First-principles data

- ZrPd₂Cu [I4/mmm, No. 139]: HSE V/N 16 Å^3/atom
- Sn₂TeS₆ [P3̄1m, No. 162]: HSE06+D3(BJ) V/N 22 Å^3/atom
- Hf₂MoRu [P4/mmm, No. 123]: SevenNet-l3i5 (machine-learned potential) V/N 18 Å^3/atom
- ZrMo₅Ge₂ [P4̄m2, No. 115]: HSE (remark: without LO-TO splitting) ω_max(Γ) 348 cm^-1